Calculated properties

Compound & Symmetry & System & Theory & Remark & Equilibrium activation energy for diffusion by the Rh vacancy mechanism, relative to its most stable site (Rh-rich limit) [eV] & Equilibrium activation energy Q for diffusion via Rh vacancies in the Si-rich limit, measured from its lowest-energy site [eV] \\
\hline
RhSi & Pnma & dissolved Ag, rich limits set by the pure elements or spontaneous vacancies, ignoring other compounds & optB86b-vdW on r²SCAN geometries & the same calculation in r2SCAN missed its lab check; this route is in doubt & 5.81 & 3.82 \\